Q: What does r2SCAN give for ordered Sc0.5In0.5N [P-4m2]?
A: The net magnetic moment is 0.00 μB/atom.

Q: What does r2SCAN+rVV10 give for YZr2Te3 [C2/m]?
A: The volume is 25.8 Å³/atom.